crystal, case, theory, remark, result
Si on Al's site in a stack of amorphous Al2O3 between Mo(110) electrodes with 6.2 more O per nm², "in a-Al2O3, 9.3 Å from the outermost atomic plane of the electrode at interface 2, coordinated by 4 O, 8.9×10¹³ cm⁻²", DFT (r2SCAN), one site in one model; a lone defect's would differ; not checked against measurements, formation energy at the electrode's Fermi level (against Si and fcc Al) 1.81 eV
Al on Si's site in a stack of amorphous HfO2 and amorphous SiO2 between TiN(001) electrodes with 1.7 more O per nm², "9.9 Å from the electrode's outer plane at interface 2 (with the amorphous SiO2) and 0.9 Å from the boundary between the oxides, in the amorphous SiO2, at a site bonded to 4 O, 8.6×10¹³ per cm²", hybrid DFT (HSE06), one site in one model; includes a wider rearrangement of the stack; a lone defect's would differ; a hybrid's energy for a metal is a doubtful reference; not checked against measurements, formation energy at the electrode's Fermi level (against fcc Al and Si) -2.29 eV